DFT results

subsurface interstitial N under the Sc-terminated ScSi(010) surface (axes c < a < b, 1.7 N atoms/nm², most stable site up to 2.15 Å deep) was studied in rev-vdW-DF2 (remark: this method missed its lab check on pure metals; reference state: run without spin, though it may be magnetic), where its energy relative to N on the surface equals 0.38 eV.
N at a subsurface interstitial site of Rh(100) (the most weakly bound atom of an adsorbed layer of 10.4 N atoms/nm² (6 per cell), with the others left on the surface, most stable site 2.15 to 4.3 Å deep) was studied in BEEF-vdW on rescaled rev-vdW-DF2 geometries (remark: the same calculation in rev-vdW-DF2 missed its lab check on pure metals; reference state: metastable, as a structure with two adatoms bonded lies lower), where its energy relative to N on the surface equals 0.36 eV.
Si/Ti-terminated TiSi(210) with N in a subsurface interstitial position (axes b < c < a, the most weakly bound atom of an adsorbed layer of 5.1 N atoms/nm² (5 per cell), with the others left on the surface, most stable site 2.15 to 4.3 Å deep) was studied in BEEF-vdW on rescaled rev-vdW-DF2 geometries (remark: the same calculation in rev-vdW-DF2 missed its lab check on pure metals), where its energy relative to N on the surface equals 1.08 eV.